Calculated properties

Crystal, Case, Theory, Remark, Magnitude of the difference between its faces' vacuum levels [eV]
a free-standing (010) film of 6 cation layers cut from polar orthorhombic (Pca21) HfO2, "polar axis c, with 2 HF taken up on each face per 26 Å² cell", PBEsol on r²SCAN+rVV10 geometries, not checked against measurements; sensitive to the arrangement of H, 0.00
a free-standing (100) film of 6 cation layers cut from monoclinic (P21/c) ZrO2, with 2 HF taken up on each face per 28 Å² cell, LDA on r²SCAN+rVV10 geometries, not checked against measurements; sensitive to the arrangement of H, 0.00